Calculated properties

We ran PET-OMAD-S (machine-learned potential) on HfTiN in Pmn21 and found that its volume is 13 Å³ per atom.